DFT results

compound & symmetry & functional & electrons per atom (filled shells, Pd 4d) & band centre from the Fermi level (filled shells, Pd 4d) [eV] & electrons per atom (filled shells, Sn 5s) & band centre from the Fermi level (filled shells, Sn 5s) [eV] & electrons per atom (filled shells, Sn 5p) & band centre from the Fermi level (filled shells, Sn 5p) [eV] \\
\hline
Ca5Pd2Sn & No. 140 & r²SCAN & 9.7 & -3.02 & 1.8 & -7.23 & 4.3 & -1.71 \\